According to DFT-PBEsol, the (100) facet of Ge$_{2}$Si$_{2}$TiW (#5) (slab thickness = 6.2 Å) has an average nearest-neighbor distance ⟨d$_{NN}$⟩ of 2.538 Å, a separation of the film's two opposite outermost atomic planes of 4.610 Å and a separation of the closest pair of atoms of 2.438 Å. According to DFT-PBEsol, the (110) facet of zinc-blende gallium monophosphide (slab thickness = 21.1 Å) has an average nearest-neighbor distance ⟨d$_{NN}$⟩ of 2.344 Å, a separation of the film's two opposite outermost atomic planes of 19.64 Å and a separation of the closest pair of atoms of 2.318 Å. According to DFT-PBE, the (100) facet of AsMnW (#129) (slab thickness = 3.8 Å) (remark: doubtful) has an average nearest-neighbor distance ⟨d$_{NN}$⟩ of 2.423 Å, a separation of the film's two opposite outermost atomic planes of 3.022 Å and a separation of the closest pair of atoms of 2.270 Å. According to DFT-PBE, the (100) facet of Ag$_{2}$Cl$_{5}$Na$_{3}$ (#12) (slab thickness = 5.7 Å) has an average nearest-neighbor distance ⟨d$_{NN}$⟩ of 2.523 Å, a separation of the film's two opposite outermost atomic planes of 3.843 Å and a separation of the closest pair of atoms of 2.461 Å. At the DFT-PBEsol level, the (11$\bar{2}$0) facet of ordered InP$_{0.5}$As$_{0.5}$ (#156) (slab thickness = 4.2 Å) shows an average nearest-neighbor distance ⟨d$_{NN}$⟩ of 2.512 Å, a separation of the film's two opposite outermost atomic planes of 2.783 Å and a separation of the closest pair of atoms of 2.482 Å. At the DFT-PBE level, the (010) facet of N$_{3}$Ti$_{2}$Zr (#71) (slab thickness = 4.4 Å) shows an average nearest-neighbor distance ⟨d$_{NN}$⟩ of 2.096 Å, a separation of the film's two opposite outermost atomic planes of 2.303 Å and a separation of the closest pair of atoms of 2.067 Å. At the DFT-PBEsol level, the (100) facet of ordered PbTe$_{0.25}$S$_{0.25}$Se$_{0.5}$ (#139) (slab thickness = 15.4 Å) shows an average nearest-neighbor distance ⟨d$_{NN}$⟩ of 2.923 Å, a separation of the film's two opposite outermost atomic planes of 12.73 Å and a separation of the closest pair of atoms of 2.790 Å. According to DFT-PBE, the (11$\bar{2}$0) facet of PtSeTe (#156) (slab thickness = 7.8 Å) has an average nearest-neighbor distance ⟨d$_{NN}$⟩ of 2.535 Å, a separation of the film's two opposite outermost atomic planes of 6.242 Å and a separation of the closest pair of atoms of 2.441 Å. According to DFT-r2SCAN, the (100) facet of BiIO$_{2}$Sr (#63) (slab thickness = 5.9 Å) has an average nearest-neighbor distance ⟨d$_{NN}$⟩ of 2.449 Å, a separation of the film's two opposite outermost atomic planes of 8.904 Å and a separation of the closest pair of atoms of 2.065 Å. At the DFT-PBEsol level, the (110) facet of ordered Sc$_{0.5}$Al$_{0.5}$N (#123) (slab thickness = 8.6 Å) shows an average nearest-neighbor distance ⟨d$_{NN}$⟩ of 2.063 Å, a separation of the film's two opposite outermost atomic planes of 6.544 Å and a separation of the closest pair of atoms of 1.967 Å. At the DFT-PBE level, the (11-20) surface of CdZnSSe (P3m1) (8.2 Å film) shows an average nearest-neighbor distance ⟨d$_{NN}$⟩ of 2.397 Å, a separation of the film's two opposite outermost atomic planes of 6.577 Å and a separation of the closest pair of atoms of 2.270 Å. At the DFT-PBE level, the (11$\bar{2}$0) facet of BrCu$_{2}$P (#160) (slab thickness = 5.5 Å) (remark: doubtful: the cells may differ in a second way, such as a distortion that only some of them made, so their differences needn't come from the stated change) shows an average nearest-neighbor distance ⟨d$_{NN}$⟩ of 2.263 Å, a separation of the film's two opposite outermost atomic planes of 4.496 Å and a separation of the closest pair of atoms of 2.122 Å. At the DFT-PBE level, the (010) facet of HfO$_{4}$W (#65) (slab thickness = 3.5 Å) shows an average nearest-neighbor distance ⟨d$_{NN}$⟩ of 2.001 Å, a separation of the film's two opposite outermost atomic planes of 2.457 Å and a separation of the closest pair of atoms of 1.963 Å. According to DFT-PBEsol, the (11-20) surface of SiC (R3m) (7.7 Å film) has an average nearest-neighbor distance ⟨d$_{NN}$⟩ of 1.750 Å, a separation of the film's two opposite outermost atomic planes of 6.405 Å and a separation of the closest pair of atoms of 1.359 Å. According to DFT-PBE, a film, in (0001) orientation, of trigermanium tetranitride (roughly 8 Å in thickness, outermost N sites occupied by Sb) has an average nearest-neighbor distance ⟨d$_{NN}$⟩ of 1.924 Å, a thickness between the outermost atoms of 9.047 Å and a distance from a substituted site to the nearest host atom in the film of 3.035 Å. At the DFT-PBE level, the (001) surface of CoNiAl2 (Cmcm) (4.1 Å film) shows an average nearest-neighbor distance ⟨d$_{NN}$⟩ of 2.470 Å, a separation of the film's two opposite outermost atomic planes of 2.219 Å and a separation of the closest pair of atoms of 2.461 Å.